DFT results

| compound | system | method | IAO charge on the central Si atom [e] | IAO charge on the leaving Ge [e] |
|---|---|---|---|---|
| the third transition state in the aqueous cleavage of the Si-Ge bond of SiF3-Ge(GeH3)3 (a cluster model of SiGe) by water | 3 further explicit waters, in pure water, associative path; at this point: H transfer | ωB97M-V/SMD//B3LYP-D4 | 2.13 | -0.33 |
| TS3 (aq.) of Si-Ge bond hydrolysis in cluster Si(OH)3-Ge(SiH3)3 modelling SiGe by neutral water | 3 further explicit waters, in pure water, associative path; at this point: H transfer | ωB97M-V/SMD//B3LYP-D4 | 1.95 | -0.46 |
| third TS in breaking the Si-Ge bond of the SiGe model cluster Si(GeH3)(SiH3)(OH)-GeH3 with F⁻ ions in water | 3 further explicit waters, etchant at 1 mol/L, associative path; at this point: H transfer | ωB97M-V/SMD//B3LYP-D4 | 1.13 | -0.13 |